DFT results

In<sub>5</sub>PSb<sub>4</sub> (space group Cmmm), at 1 GPa / GGA-PBEsol / calculated electronic band gap 0.00 eV